Computed values

| Formula | Space group | Case | Theory | Remark | Result |
|---|---|---|---|---|---|
| PtRu2Nb | P4/mmm | shear strain of +1.12% between the [100] and [001] directions | LAK | - | average DOS within approximately ±0.2 eV of the Fermi level 0.715 states/eV per atom; mean magnitude of the group velocity on the Fermi surface 4.776 10⁵ m/s; total energy per atom referenced to zero strain 1.144 meV per atom; tangential stress 2.176 GPa |
| Al3Ru4Si | Pmmm | - | DFT-PBEsol | - | average DOS within approximately ±0.2 eV of the Fermi level 0.663 states/eV per atom; Voigt–Reuss–Hill shear modulus 123.1 GPa; Hill Young's modulus EH 314.1 GPa; Voigt-Reuss-Hill Poisson ratio ν_VRH 0.275; vL (polycrystal) 6.936 km/s; polycrystalline shear wave velocity 3.862 km/s |
| AgAuCaSr | Amm2 | - | v2-sregTM | - | average DOS within approximately ±0.2 eV of the Fermi level 0.607 states/eV per atom; mean magnitude of the group velocity on the Fermi surface 4.842 10⁵ m/s |
| La3C | R-3m | - | DFT-PBEsol | - | average DOS within approximately ±0.2 eV of the Fermi level 1.266 states/eV per atom; mean magnitude of the group velocity on the Fermi surface 2.624 10⁵ m/s; Voigt–Reuss–Hill shear modulus 11.96 GPa; Hill Young's modulus EH 31.50 GPa; elastic stiffness c11 75.65 GPa; elastic stiffness c12 30.21 GPa |
| InAgZr6 | Pm-3 | - | SCAN+rVV10 | - | average DOS within approximately ±0.2 eV of the Fermi level 0.869 states/eV per atom |
| W2HfN | P4/nmm | - | DFT-PBEsol | - | average DOS within approximately ±0.2 eV of the Fermi level 0.494 states/eV per atom |
| titanium(IV) telluride | P6_3mc | under biaxial strain of +4.5% in the (0001) plane, other dimensions fixed | DFT (LDA) | - | average DOS within approximately ±0.2 eV of the Fermi level 0.535 states/eV per atom; total energy per atom referenced to zero strain 33.41 meV per atom; mean in-plane stress σ∥ (positive = tensile) 4.213 GPa |
| L21 InPd2Gd | - | under biaxial strain of +1% in the (001) plane | optB88-vdW+U | - | average DOS within approximately ±0.2 eV of the Fermi level 0.574 states/eV per atom; mean magnitude of the group velocity on the Fermi surface 6.319 10⁵ m/s; spin polarization near the Fermi level 3.44 %; max. atomic spin moment ms 6.914 μB; total energy per atom referenced to zero strain 1.051 meV per atom; mean in-plane stress σ∥ (positive = tensile) 0.975 GPa |
| Ni2PtCo2 | C2/m | - | optB88-vdW | - | average DOS within approximately ±0.2 eV of the Fermi level 1.159 states/eV per atom; spin polarization near the Fermi level -70.45 %; max. atomic spin moment ms 1.653 μB |
| V4NbZr | F-43m | - | MS2 | - | average DOS within approximately ±0.2 eV of the Fermi level 1.752 states/eV per atom |
| Ga6ScY2 | P6/mmm | - | LDA (VWN) | - | average DOS within approximately ±0.2 eV of the Fermi level 0.456 states/eV per atom |
| CuScHf | I4mm | - | AM05+SOC | - | average DOS within approximately ±0.2 eV of the Fermi level 1.350 states/eV per atom; mean magnitude of the group velocity on the Fermi surface 2.154 10⁵ m/s |
| Al3Li2NiY3 | P-62m | constrained to the Y3NiZn2Al3 lattice | optB86b-vdW | - | average DOS within approximately ±0.2 eV of the Fermi level 0.953 states/eV per atom |
| In3Au | Pmm2 | - | DFT-HSE06 | - | average DOS within approximately ±0.2 eV of the Fermi level 0.382 states/eV per atom; mean magnitude of the group velocity on the Fermi surface 13.71 10⁵ m/s |
| nickel monogermanide | Pmmn | - | SCAN+rVV10 | - | average DOS within approximately ±0.2 eV of the Fermi level 0.294 states/eV per atom; mean magnitude of the group velocity on the Fermi surface 6.394 10⁵ m/s |
| InMg2Sr | F-43m | - | DFT-PBEsol | doubtful | average DOS within approximately ±0.2 eV of the Fermi level 0.417 states/eV per atom; mean magnitude of the group velocity on the Fermi surface 7.021 10⁵ m/s |
| MoHfN2 | Pnnm | - | AM05 | - | average DOS within approximately ±0.2 eV of the Fermi level 0.420 states/eV per atom |
| CaLaIr | I4mm | - | LDA (VWN) | doubtful | average DOS within approximately ±0.2 eV of the Fermi level 0.677 states/eV per atom; mean magnitude of the group velocity on the Fermi surface 2.458 10⁵ m/s |
| PdAuZn | I4mm | +0.75% biaxial strain in the (001) plane | DFT-HSE06 | - | average DOS within approximately ±0.2 eV of the Fermi level 0.283 states/eV per atom; mean magnitude of the group velocity on the Fermi surface 9.935 10⁵ m/s; total energy per atom referenced to zero strain 0.556 meV per atom; mean in-plane stress σ∥ (positive = tensile) 0.800 GPa |
| AlCuPt | P-3m1 | - | WC | - | average DOS within approximately ±0.2 eV of the Fermi level 0.310 states/eV per atom |
| Rh3Ru3MoTa | P-6m2 | - | DFT-r2SCAN | - | average DOS within approximately ±0.2 eV of the Fermi level 0.764 states/eV per atom |
| CrAsSiO | P4/nmm | - | AM05 | doubtful | average DOS within approximately ±0.2 eV of the Fermi level 0.297 states/eV per atom |
| PtCoH6 | R-3 | - | DFT-r2SCAN | - | average DOS within approximately ±0.2 eV of the Fermi level 0.073 states/eV per atom; spin polarization near the Fermi level 99.93 %; max. atomic spin moment ms 0.906 μB |
| TiVS4 | P2/m | - | rVV10 | - | average DOS within approximately ±0.2 eV of the Fermi level 0.518 states/eV per atom; spin polarization near the Fermi level 66.66 %; Voigt–Reuss–Hill shear modulus 28.16 GPa; Hill Young's modulus EH 69.11 GPa; max. atomic spin moment ms 0.909 μB; Voigt-Reuss-Hill Poisson ratio ν_VRH 0.227 |
| SnMg2Te3 | P-3m1 | - | rev-vdW-DF2 | - | average DOS within approximately ±0.2 eV of the Fermi level 0.075 states/eV per atom |
| FeAlSr6O2 | Fm-3m | - | BEEF-vdW | - | average DOS within approximately ±0.2 eV of the Fermi level 1.003 states/eV per atom; spin polarization near the Fermi level -88.05 %; max. atomic spin moment ms 2.819 μB |
| InSeH | P-1 | constrained to the AuSeH lattice | DFT (LDA) | doubtful: it relaxed to a cell whose proportions differ from the given one's by over 8% | average DOS within approximately ±0.2 eV of the Fermi level 0.349 states/eV per atom |
| Mo5W | P-3m1 | - | TPSS | - | average DOS within approximately ±0.2 eV of the Fermi level 0.590 states/eV per atom |
| ordered TiTa0.5Nb1.5 | P3m1 | - | DFT-PBEsol | - | average DOS within approximately ±0.2 eV of the Fermi level 1.449 states/eV per atom; Voigt–Reuss–Hill shear modulus 39.35 GPa; Hill Young's modulus EH 109.2 GPa; elastic stiffness c11 212.1 GPa; elastic stiffness c12 152.3 GPa; elastic stiffness c13 121.6 GPa |
| Ni2AgAu3 | P4/mmm | - | DFT-HSE06 | doubtful: the cell isn't fully relaxed | average DOS within approximately ±0.2 eV of the Fermi level 0.241 states/eV per atom; spin polarization near the Fermi level -7.88 %; max. atomic spin moment ms 1.014 μB |
| Au3SF2 | Immm | uniaxial [100] strain of +1.6% | vdW-DF3-opt1 | - | average DOS within approximately ±0.2 eV of the Fermi level 0.251 states/eV per atom; total energy per atom referenced to zero strain 0.836 meV per atom; uniaxial stress (tension positive) 1.083 GPa |
| ZnAu3Hf2 | P4mm | - | DFT (LDA) | - | average DOS within approximately ±0.2 eV of the Fermi level 0.671 states/eV per atom |